* Ge1 S1 Se1 (P-3m1, no. 164): r²SCAN+rVV10 density 4.752 g/cm³, mean distance to the nearest neighbour 2.468 Å, lattice constant a 3.506 Å, lattice constant c 12.06 Å, mean distance from the Ge site to its 6 nearest neighbours 2.482 Å; vs measured: Ge1 S1 Se1 (β): density = 3.6 g/cm³ (phase obtained by shock compression)